Simulation summary

formula; symmetry; system; method; remark; result
Pb₃GeO₅; P2₁; -; G0W0 with spin-orbit coupling; -; calculated VBM–CBM gap 3.6 eV
BeZn₄S₅; I4̄; -; hybrid DFT (HSE06); -; calculated VBM–CBM gap 3.9 eV
Ga₂MoTi₃; P3̄m1; (011̄2)-oriented surface; DFT (r2SCAN); -; E_surf 2.2 J/m2
Ca₄Ni₃C₃N₂; C2/m; S interstitial (Sᵢ); DFT (r2SCAN); for that concentration alone; binding energy for single-S insertion 2.02 eV